{"formula": "Si(100)-(2×1), with one H on each dimer atom, after adsorbing 2.5 HF per nm²", "case": "removal of one surface atom as SiF2(g), 1.18 nm² cell", "xc": "r2SCAN+rVV10", "remark": "not checked against measurements; a rebuilt layer, which a real surface needn't reach; an upper bound", "energy cost of removal at the easiest site found, with any ligands abstracted from the surface [eV]": 2.25}
{"formula": "initially bare Cu(110), after adsorbing 2.8 Br per nm²", "case": "removal of one surface atom as CuBr2(g), 0.72 nm² cell", "xc": "rev-vdW-DF2//r2SCAN+rVV10", "remark": "not checked against measurements; an upper bound", "energy cost of removal at the easiest site found, with any ligands abstracted from the surface [eV]": 4.41}
{"formula": "initially bare Ni(100), after adsorbing 1.0 S per nm²", "case": "removal of one surface atom as Ni(g), 0.96 nm² cell", "xc": "r2SCAN+rVV10", "remark": "not checked against measurements; an upper bound; its electronic state is in doubt", "energy cost of removal at the easiest site found, with any ligands abstracted from the surface [eV]": 5.75}
{"formula": "β-Si3N4(0001) (6.0 NH2/nm², 6.0 NH/nm²) after uptake of 2.7 HF/nm²", "case": "removal of one surface atom as NH3(g), 1.50 nm^2 surface supercell", "xc": "RPBE//r2SCAN+rVV10", "remark": "not checked against measurements; an upper bound", "energy cost of removal at the easiest site found, with any ligands abstracted from the surface [eV]": 0.09}
{"formula": "HF-adsorbed bixbyite In2O3(111) (6.8 HF/nm², initially bare)", "case": "removal of one surface atom as H2O(g), 1.78 nm^2 surface supercell", "xc": "r2SCAN+rVV10", "remark": "not checked against measurements; a rebuilt layer, which a real surface needn't reach; an upper bound", "energy cost of removal at the easiest site found, with any ligands abstracted from the surface [eV]": 1.10}
{"formula": "initially bare Si0.5Ge0.5(100), with buckled dimers (p(2×2)), after adsorbing 1.6 HCl per nm²", "case": "removal of one surface atom as SiCl(g), 1.23 nm^2 surface supercell", "xc": "r2SCAN+rVV10", "remark": "not checked against measurements; an upper bound; one random arrangement of the alloy", "energy cost of removal at the easiest site found, with any ligands abstracted from the surface [eV]": 5.18}
{"formula": "W(110) surface carrying 7.1 adsorbed fluorine atoms per nm², with no termination before adsorption", "case": "removal of one surface atom as W(g), 0.85 nm^2 surface supercell", "xc": "RPBE//r2SCAN+rVV10", "remark": "not checked against measurements; an upper bound", "energy cost of removal at the easiest site found, with any ligands abstracted from the surface [eV]": 7.78}
{"formula": "Al(110) surface carrying 4.4 adsorbed fluorine atoms per nm², with no termination before adsorption", "case": "removal of one surface atom as AlF(g), 0.90 nm^2 surface supercell", "xc": "r2SCAN+rVV10", "remark": "not checked against measurements; a rebuilt layer, which a real surface needn't reach; an upper bound", "energy cost of removal at the easiest site found, with any ligands abstracted from the surface [eV]": 2.64}
{"formula": "initially bare TiN(100), after adsorbing 1.4 H per nm²", "case": "removal of one surface atom as TiH(g), 0.71 nm² cell", "xc": "rev-vdW-DF2//r2SCAN+rVV10", "remark": "not checked against measurements; an upper bound", "energy cost of removal at the easiest site found, with any ligands abstracted from the surface [eV]": 8.37}
{"formula": "initially bare Ru(0001), after adsorbing 1.3 F per nm²", "case": "removal of one surface atom as Ru(g), 0.76 nm² cell", "xc": "rev-vdW-DF2//r2SCAN+rVV10", "remark": "not checked against measurements; an upper bound", "energy cost of removal at the easiest site found, with any ligands abstracted from the surface [eV]": 8.48}
{"formula": "initially bare monoclinic HfO2(-111), after adsorbing 5.3 HF per nm²", "case": "removal of one surface atom as H2O(g), 1.31 nm² cell", "xc": "RPBE//r2SCAN+rVV10", "remark": "not checked against measurements; a rebuilt layer, which a real surface needn't reach; an upper bound", "energy cost of removal at the easiest site found, with any ligands abstracted from the surface [eV]": 0.70}
{"formula": "rearranged form of bare C54-TiSi2(001), after adsorbing 15.3 H per nm²", "case": "removal of one surface atom as Ti(g), 1.57 nm^2 surface supercell", "xc": "r2SCAN+rVV10", "remark": "not checked against measurements; a rebuilt layer, which a real surface needn't reach; an upper bound", "energy cost of removal at the easiest site found, with any ligands abstracted from the surface [eV]": 6.86}
{"formula": "initially bare monoclinic ZrO2(-111), after adsorbing 5.3 HF per nm²", "case": "removal of one surface atom as ZrF4(g), 1.33 nm² cell", "xc": "RPBE//r2SCAN+rVV10", "remark": "not checked against measurements; a rebuilt layer, which a real surface needn't reach; an upper bound", "energy cost of removal at the easiest site found, with any ligands abstracted from the surface [eV]": 3.08}
{"formula": "clean (101) surface of anatase TiO2 with 7.8 O nm⁻² exchanged for Cl at a ratio of 2 Cl per O", "case": "removal of one surface atom as TiCl4(g), 1.16 nm^2 surface supercell", "xc": "r2SCAN+rVV10", "remark": "not checked against measurements; a rebuilt layer, which a real surface needn't reach; an upper bound", "energy cost of removal at the easiest site found, with any ligands abstracted from the surface [eV]": 2.68}
{"formula": "N-covered NiAl(110) at a coverage of 13.0 N atoms/nm², starting from the clean surface", "case": "removal of one surface atom as Ni(g), 0.92 nm^2 surface supercell", "xc": "rev-vdW-DF2//r2SCAN+rVV10", "remark": "not checked against measurements; a rebuilt layer, which a real surface needn't reach; an upper bound", "energy cost of removal at the easiest site found, with any ligands abstracted from the surface [eV]": 4.94}
{"formula": "Cl-covered GaAs(110) at a coverage of 3.0 Cl atoms/nm², starting from the clean surface", "case": "removal of one surface atom as GaCl(g), 1.35 nm^2 surface supercell", "xc": "rev-vdW-DF2//r2SCAN+rVV10", "remark": "not checked against measurements; a rebuilt layer, which a real surface needn't reach; an upper bound", "energy cost of removal at the easiest site found, with any ligands abstracted from the surface [eV]": 2.29}
{"formula": "rearranged configuration of the OH-covered amorphous InGaZnO4 surface after exchange of 5.2 OH groups per nm² for Br", "case": "removal of one surface atom as GaBr3(g), 1.16 nm^2 surface supercell", "xc": "HSE06//r2SCAN+rVV10", "remark": "not checked against measurements; a rebuilt layer, which a real surface needn't reach; an upper bound; one patch of a glass that a learned potential made", "energy cost of removal at the easiest site found, with any ligands abstracted from the surface [eV]": 3.75}
{"formula": "Mo(110) surface carrying 4.8 adsorbed bromine atoms per nm², with no termination before adsorption", "case": "removal of one surface atom as Mo(g), 0.84 nm^2 surface supercell", "xc": "RPBE//r2SCAN+rVV10", "remark": "not checked against measurements; an upper bound", "energy cost of removal at the easiest site found, with any ligands abstracted from the surface [eV]": 6.60}
{"formula": "Cl-covered AlN(10-10) at a coverage of 8.6 Cl atoms/nm², starting from the clean surface", "case": "removal of one surface atom as AlCl3(g), 0.93 nm^2 surface supercell", "xc": "rev-vdW-DF2//r2SCAN+rVV10", "remark": "not checked against measurements; a rebuilt layer, which a real surface needn't reach; an upper bound", "energy cost of removal at the easiest site found, with any ligands abstracted from the surface [eV]": 1.18}
{"formula": "hydroxylated rutile SnO2(110), with 4.7 terminal OH and 4.7 bridging OH per nm², after replacing 4.7 OH per nm² by Cl", "case": "removal of one surface atom as SnCl4(g), 1.29 nm^2 surface supercell", "xc": "r2SCAN+rVV10", "remark": "not checked against measurements; an upper bound; sensitive to the slab's thickness", "energy cost of removal at the easiest site found, with any ligands abstracted from the surface [eV]": 7.19}
{"formula": "bare cubic TaN(100)", "case": "removal of one surface atom as Ta(g), 0.77 nm^2 surface supercell", "xc": "r2SCAN+rVV10", "remark": "not checked against measurements; an upper bound", "energy cost of removal at the easiest site found, with any ligands abstracted from the surface [eV]": 9.05}
{"formula": "rearranged bare β-Ga2O3(010) after HBr adsorption to a coverage of 10.2 nm⁻²", "case": "removal of one surface atom as H2O(g), 1.37 nm^2 surface supercell", "xc": "r2SCAN+rVV10", "remark": "not checked against measurements; a rebuilt layer, which a real surface needn't reach; an upper bound", "energy cost of removal at the easiest site found, with any ligands abstracted from the surface [eV]": 1.60}
{"formula": "initially pristine wurtzite ZnO(10-10) with HCl adsorbed at 8.9 nm⁻²", "case": "removal of one surface atom as H2O(g), 1.34 nm^2 surface supercell", "xc": "HSE06//r2SCAN+rVV10", "remark": "not checked against measurements; a rebuilt layer, which a real surface needn't reach; an upper bound", "energy cost of removal at the easiest site found, with any ligands abstracted from the surface [eV]": 1.34}
{"formula": "initially bare α-Al2O3(0001) with 5.1 × 10¹⁴ O atoms/cm² each replaced by 2 Br", "case": "removal of one surface atom as AlBr3(g), 1.37 nm^2 surface supercell", "xc": "HSE06//r2SCAN+rVV10", "remark": "not checked against measurements; a rebuilt layer, which a real surface needn't reach; an upper bound", "energy cost of removal at the easiest site found, with any ligands abstracted from the surface [eV]": 0.20}
{"formula": "initially bare Ir(111), after adsorbing 11.8 F per nm²", "case": "removal of one surface atom as IrF6(g), 0.76 nm² cell", "xc": "RPBE//r2SCAN+rVV10", "remark": "not checked against measurements; an upper bound", "energy cost of removal at the easiest site found, with any ligands abstracted from the surface [eV]": 3.21}
{"formula": "initially bare Pt(111), after adsorbing 5.0 Br per nm²", "case": "removal of one surface atom as PtBr2(g), 0.80 nm² cell", "xc": "RPBE//r2SCAN+rVV10", "remark": "not checked against measurements; an upper bound", "energy cost of removal at the easiest site found, with any ligands abstracted from the surface [eV]": 2.81}
{"formula": "α-quartz SiO2(0001) with 9.7 OH per nm² before adsorption, all in geminal Si(OH)2 pairs, after taking up 5.6 HCl per nm²", "case": "removal of one surface atom as SiCl4(g), 1.44 nm^2 surface supercell", "xc": "HSE06//r2SCAN+rVV10", "remark": "not checked against measurements; an upper bound", "energy cost of removal at the easiest site found, with any ligands abstracted from the surface [eV]": 2.75}
{"formula": "monolayer MoS2, after replacing 5.7 S per nm² by 2 O each", "case": "removal of one surface atom as MoO3(g), 1.40 nm² cell", "xc": "rev-vdW-DF2//r2SCAN+rVV10", "remark": "not checked against measurements; a rebuilt layer, which a real surface needn't reach; an upper bound", "energy cost of removal at the easiest site found, with any ligands abstracted from the surface [eV]": 5.70}
{"formula": "Ge(100)-p(2×2) + 4.7 Cl/nm², adsorbed on the bare buckled-dimer surface", "case": "removal of one surface atom as GeCl4(g), 1.28 nm^2 surface supercell", "xc": "r2SCAN+rVV10", "remark": "not checked against measurements; an upper bound", "energy cost of removal at the easiest site found, with any ligands abstracted from the surface [eV]": 4.88}
{"formula": "clean C(100)-(2×1) surface of diamond, with symmetric dimers, after uptake of 1.0 O atoms/nm²", "case": "removal of one surface atom as C(g), 1.01 nm^2 surface supercell", "xc": "HSE06//r2SCAN+rVV10", "remark": "not checked against measurements; an upper bound; r2SCAN+rVV10's magnetism here may be an artefact", "energy cost of removal at the easiest site found, with any ligands abstracted from the surface [eV]": 7.55}
{"formula": "initially bare InP(110), after adsorbing 2.0 HF per nm²", "case": "removal of one surface atom as In(g), 1.47 nm² cell", "xc": "rev-vdW-DF2//r2SCAN+rVV10", "remark": "not checked against measurements; a rebuilt layer, which a real surface needn't reach; an upper bound", "energy cost of removal at the easiest site found, with any ligands abstracted from the surface [eV]": 4.17}